Simulation summary

We ran optB86b-vdW on r2SCAN geometries on Y on Si's site in ZrSi2 [Cmcm] (the lowest of the inequivalent sites, rich limits set by the pure elements or spontaneous vacancies, ignoring other compounds) (remark: not checked against measurements) and found that its dissolution energy of Y from bulk Y (Zr-rich) is 0.84 eV and its dissolution energy of Y from bulk Y (Si-rich) is 1.85 eV.
We ran r2SCAN on an I interstitial (I_i) in titanium disilicide [Cmcm, no. 63] (lowest-energy site, I kicks out Si and occupies its site, I coordinated by 6 Ti and 9 Si, host Si displaced off-lattice, I referenced to HI with H2 as by-product) (remark: not checked against measurements; the lowest interstitial has a host atom off its site, which may take a high barrier to reach; the small cell strains the interstitial, raising its energy) and found that its energy of solution ΔE_sol (ZPE not included) is 8.80 eV and its heat of solution with zero-point correction is 8.82 eV.
When substitutional Re on the Ta site (ReTa) in tantalum nitride [P-62m, no. 189] (lowest-energy inequivalent site, rich limits bounded by the elemental phases or spontaneous vacancy formation, competing compounds not considered) is calculated with r2SCAN (remark: not checked against measurements; may not be converged with the cell's size), the dissolution energy of Re from bulk Re (Ta-rich) is 3.33 eV and the dissolution energy of Re from bulk Re (N-rich) is 0.63 eV.
When an added Ge atom in a-SiOCN (11% H) (net charge +2, Fermi energy at midgap, cell average over ground-state sites) is calculated with r2SCAN+rVV10 on r2SCAN geometries (remark: not checked against measurements; the glass is a bond-switching model), the solution energy referenced to bulk Ge is 3.66 eV and the solution energy (atomic Ge reference) is -0.40 eV.
When an extra Pd atom in amorphous HfO2 (charge -1, Fermi level at mid-gap, mean over cells' lowest sites) is calculated with r2SCAN (remark: not checked against measurements; a learned potential made the glass; an electronic state is unsure; the glass settled further in some cells), the solution energy referenced to bulk Pd is 3.11 eV and the solution energy (atomic Pd reference) is -0.98 eV.
We ran PBEsol on r2SCAN geometries on interstitial Rh in HfB2 [P6/mmm] (remark: not checked against measurements; may not be converged with the cell's size; it pushes an atom of B off its site) and found that its solution energy of Rh relative to bulk Rh is 8.38 eV.
We ran r2SCAN on Li on Ta's site in Ta4N5 [I4/m] (rich limits set by the pure elements or spontaneous vacancies, ignoring other compounds) (remark: not checked against measurements) and found that its dissolution energy of Li from bulk Li (Ta-rich) is -0.07 eV and its dissolution energy of Li from bulk Li (N-rich) is -2.02 eV.
When an extra Ru atom in hydrogenated amorphous silicon carbonitride (SiCN:H) with 21% H (charge +3, Fermi level at mid-gap, mean over cells' lowest sites) is calculated with DD-PBE0 on r2SCAN geometries (remark: not checked against measurements; the glass is a bond-switching model; charge or spin leaves the guest in some cells; the guest binds to a flaw of the glass in some cells; the glass settled further in some cells), the solution energy (atomic Ru reference) is 0.20 eV.
We ran r2SCAN on Mg on Ta's site in TaB2 [P6/mmm] (remark: not checked against measurements; the ideal crystal is unstable in this method) and found that its defect formation energy of dissolved Mg, chemical potentials fixed by bulk Mg and bulk Ta is 0.28 eV.
When N trapped at a vacancy of Ru in RuTi [Pm-3m] (N next to 1 Ru and 4 Ti, including the vacancy's formation, N taken from NH3 with release of H2, removed Ru referred to the pure element) is calculated with r2SCAN (remark: not checked against measurements), the energy of solution ΔE_sol (ZPE not included) is 1.93 eV and the heat of solution with zero-point correction is 1.52 eV.
We ran PBEsol on r2SCAN geometries on substitutional Si on the vanadium site (Si_V) in divanadium nitride [P-31m, no. 162] (remark: not checked against measurements) and found that its defect formation energy of dissolved Si, chemical potentials fixed by bulk Si and bulk V is 2.34 eV.
We ran PBEsol on r2SCAN geometries on a Na interstitial (Na_i) in titanium silicon carbide [P6_3/mmc, no. 194] (remark: not checked against measurements; it pushes an atom of Si off its site) and found that its solution energy of Na relative to bulk Na is 3.89 eV.